Computed values

[PBEsol ΔSCF on r2SCAN+rVV10 geometries] α-cristobalite SiO2(101) with 4.9 single silanols per nm², C atom (in a molecule with no bond to the surface; bonded to 3 H and N; one of 6 alike) of intact adsorbed ZrCp(NMe2)3, coverage 0.61 per nm² (remark: not checked against measurements; at best metastable, as a reacted form is lower): core-level C 1s binding-energy shift (relative to C bonded to 3 H and N in gaseous ZrCp(NMe2)3) = 0.02 eV